Calculated properties

r2SCAN molecular dynamics predicts that the recoil ejection of OH from the surface of HF-modified a-HfO2 (2.5 HF per nm² added to the bare surface) (whole OH group kicked along the outward surface normal, 3 O–Hf bonds to the surface, group's O atom 1.76 Å below the topmost atom, 1.19 nm² cell, 0 K) (remark: not checked against measurements; a learned potential made the glass) has an outward kinetic energy left to the OH once it has escaped (estimated after a recoil of 8.592 eV) of 0.42 eV and an outward kinetic energy left to the OH once it has escaped (estimated after a recoil of 9.161 eV) of 1.09 eV. LAK on r2SCAN geometries predicts that 3C-SiC (F-43m) with Pb on 6.25% of the C sites (3.0×10²¹ cm⁻³) (periodic array of neutral dopants, at the undoped r2SCAN lattice, no spin-orbit coupling) (remark: not checked against measurements; the doped cell is a semimetal; the valence band edge is ill-defined) has a theoretical mean energy of the second-lowest impurity band in the gap (above the valence band edge) of 1.08 eV, a theoretical bottom of the second-lowest impurity band in the gap (above the valence band edge) of 0.75 eV, a theoretical top of the second-lowest impurity band in the gap (above the valence band edge) of 1.49 eV, a filling of the second-lowest impurity band in the gap of 100 %, a share on Pb of the second-lowest impurity band in the gap of 32 % and a share on Pb's neighbors of the second-lowest impurity band in the gap of 21 %. r2SCAN ΔSCF on r2SCAN+rVV10 geometries predicts that a Zn atom (in HOZn; bonded to O, and to 2 O of the surface) of the adsorbed product of the step O-ZnEt* + H2O → O-Zn(OH)* + C2H6 (earlier: ZnEt2 binds at O-H and loses Et as C2H6) on hydroxylated cubic bixbyite In2O3(111) (3.4 bridging OH/nm²) (coverage = 0.56/nm2) (remark: not checked against measurements; the product may have lower forms) has a core-level Zn 2p3/2 binding-energy shift (relative to Zn bonded to 2 C in gaseous ZnEt2) of -1.71 eV, an initial-state part of the Zn 2p3/2 shift (relative to Zn bonded to 2 C in gaseous ZnEt2) of -1.10 eV and a final-state (screening) part of the Zn 2p3/2 shift (relative to Zn bonded to 2 C in gaseous ZnEt2) of -0.61 eV. rev-vdW-DF2 predicts that the band of the C-C stretch of CH bonded to two C and Ru (mixed with the bend of CH bonded to two C and two Ru; bend of CH bonded to two C and Ru; the 2nd highest in wavenumber of 3 such; one mode per cell) at the reacting site after the step RuCp2 → C10H9Ru* + H* (RuCp2 dissociates at a C-H bond of a ring) on Ru(0001), with a quarter layer of O in hcp hollows (2×2) (1.0 nm² cell) (remark: not checked against measurements; the product may have lower forms) has an infrared intensity (per cell, field normal to the surface) of 0.0 km/mol.